DFT results

formula	space group	case	theory	remark	result
NbCrGe	P$\bar{6}$2m, no. 189	(10$\bar{1}$0) face, slab thickness = 5.8 Å	GGA-PBEsol	doubtful	⟨d$_{NN}$⟩ 2.514 Å; slab thickness between the outermost nuclei 4.278 Å; min. internuclear distance 2.355 Å
mackinawite (iron(II) sulfide)	P4/nmm, no. 129	isolated sheet, 2-layer-thick film	rVV10	doubtful	⟨d$_{NN}$⟩ 2.184 Å; height difference Δz between the highest and lowest atoms 7.530 Å; average interlayer distance d 5.064 Å